Calculations on the dissociation of gas-phase CF2BrCF2Br on electron capture into neutral F and a loose fragment complex of overall formula CF2BrCFBr⁻ (parent molecule: 1,2-dibromotetrafluoroethane) with r2SCAN-D4//ωB97X-D3(BJ) (remark: not checked against measurements) yield a thermochemical threshold energy at 0 K of 2.09 eV.

With LAK on r2SCAN geometries, we obtain for an In atom (bonded to 5 O; 3.80 Å from the defect) at an O vacancy holding two H (charge +2; as one H on metal and a hydroxyl; the missing O was bonded to 4 In and 1 Zn; nearest metals Zn at 2.0 Å, In at 2.3 Å, In at 2.6 Å, In at 2.7 Å and In at 2.8 Å) in amorphous ternary oxide containing indium and zinc in a mole ratio of 5 to 1 (remark: such values missed their lab check, which had only other elements; a learned potential made the glass) a quadrupole coupling C_Q of ¹¹⁵In of -272 MHz.

Calculations on rock-salt MgO ((001) film at +2% biaxial strain, space group I4/mmm, pseudocubic axes a ≤ b, single domain at 0 K and fixed strain) with GGA-PBEsol (remark: not checked against measurements; r2SCAN+rVV10 misses the rise in permittivity seen in real (Be,Mg)O films) yield a permittivity between fields of ±1 MV/cm (normal to the film) of 8.54, a polarization induced by 1 MV/cm (normal to the film) of 0.67 μC/cm² and an energy density stored at 1 MV/cm (normal to the film) of 0.33 J/cm³.

Calculations on the reaction Cl* + H* → HCl(g) (recombinative desorption) at two neighbouring rebonded atoms at a step's foot (Si-Cl and Si-H) on 2×1-reconstructed Si(001) with rebonded SB steps, otherwise Cl-terminated (slab model with a 4.73 nm² lateral cell) with RPBE//r2SCAN+rVV10 (remark: r2SCAN+rVV10 missed its lab check on barriers; the saddle may be that of another motion) yield an activation barrier of 2.71 eV, a reverse barrier (from the adsorbed products) of 0.04 eV and an overall barrier (largest rise from any state to a later one, desorption included) of 2.71 eV.

Calculations on P occupying a single Si vacancy 4.2 Å below the MnP-type RhSi(011) surface with Si termination (indices refer to a cell with b < a < c) with rev-vdW-DF2 yield a height of P above the clean surface's top atoms of -4.23 Å, a displacement of P from the lattice site of 0.06 Å, a distance from P to the nearest Rh of 2.37 Å, a distance from P to the nearest Si of 2.70 Å, a Bader charge of P of -0.02 e and a largest displacement of a host atom of 0.08 Å.

Calculations on CH3NC(CH3)NC* dissociation to CH2NC(CH3)NC* + H* at the (0001) surface of ruthenium with optB88-vdW//rev-vdW-DF2 (remark: not checked against measurements) yield a reaction energy (each species adsorbed separately) of -0.26 eV.

Calculations on an N vacancy in a stack of amorphous HfO2 and amorphous SiO2 between TiN(001) electrodes with 1.7 more O per nm² (in the electrode's outer plane at interface 1 (with the amorphous HfO2), at a site bonded to 5 Ti, 8.6×10¹³ per cm²) with GGA-PBEsol (remark: one site in one model; not checked against measurements) yield a formation energy at the electrode's Fermi level (against N2 molecules) of 2.67 eV.

With scalar-relativistic PBE0, we obtain for a pair of neutral Cu and Y atoms in vacuum (lowest electronic state found, relative to the separated-atom limit) (remark: not checked against measurements) an interaction energy (0.6 Å apart) of 1010.8 eV, an interaction energy (0.7 Å apart) of 550.7 eV, an interaction energy (0.8 Å apart) of 311.1 eV, an interaction energy (0.9 Å apart) of 184.6 eV, an interaction energy (1 Å apart) of 113.6 eV and an interaction energy (1.1 Å apart) of 71.21 eV.

With transition-state theory on optB88-vdW//r2SCAN+rVV10, we obtain for the reaction O-H* + Hf(NMe2)4 → O-Hf(NMe2)3* + HNMe2 (Hf(NMe2)4 = tetrakis(dimethylamido)hafnium) at a full inhibitor layer of aniline (bound by aniline + OH* → C6H6N* + H2O; 4.5 per nm²), less one molecule per cell, on amorphous Al2O3 surface bearing 7.2 OH groups per nm² (1.11 nm² periodic slab, gas held at 10 Pa) (remark: not checked against measurements; from a constrained structure, not a true saddle; one patch of a glass that a learned potential made; the slab has a lower form; with estimated vibrations) a log10 of the rate constant of the reaction from the adsorbed state in s⁻¹ (250 °C) of -35.9.

Calculations on Ir on Al's site in wurtzite AlN [P63mc] (charge +2, no free-carrier scattering, 1e20 defects/cm³) with PBEsol (partly with r2SCAN force constants) + T-matrix and Boltzmann transport (remark: the same calculation in r2SCAN missed its lab check on dopants that give free carriers; from a small supercell, whose images affect the defect strongly) yield a mean phonon-defect scattering rate from the mass change alone (2 THz) of 11 ns⁻¹, a mean phonon-defect scattering rate from the mass change alone (3 THz) of 250 ns⁻¹, a mean phonon-defect scattering rate from the mass change alone (4 THz) of 390 ns⁻¹, a mean phonon-defect scattering rate from the mass change alone (6 THz) of 70 ns⁻¹, a mean phonon-defect scattering rate from the mass change alone (8 THz) of 65 ns⁻¹ and a mean phonon-defect scattering rate from the mass change alone (12 THz) of 73 ns⁻¹.

Calculations on C on Ga's site in zinc-blende GaAs [F-43m] (charge -1) with GGA-PBEsol (remark: from a small supercell, whose images affect the defect strongly; the force constants are rough) yield a stretching force constant between C and As (the 4 nearest As) of 3.4 eV/Å².

Calculations on the reaction HfCl4 → HfCl3* + Cl* at a full inhibitor layer of 1,2,4-triazole (bound by triazole → C2H2N3* + ½ H2; 5.4 per nm²), less one molecule per cell, on clean Cu(111) (1.48 nm² periodic slab, gas held at 10 Pa) with transition-state theory on optB88-vdW//r2SCAN+rVV10 (remark: not checked against measurements; the inhibitors move aside, over an unknown barrier; the product can fall back, so it assumes a further step that takes 1 s; with estimated vibrations) yield a log10 of the net rate per site in s⁻¹, ignoring competing reactions (150 °C) of -0.8, a log10 of the net rate per site in s⁻¹, ignoring competing reactions (250 °C) of -0.5 and a log10 of the net rate per site in s⁻¹, ignoring competing reactions (350 °C) of -0.4.